Calculated properties

* Y3LaO4F4 (I4mm, #107): WC (remark: doubtful: it includes the strain energy of another functional's geometry) ΔH_mix relative to YOF (P4/nmm) and LaOF (P4/nmm) 17.43 meV atom⁻¹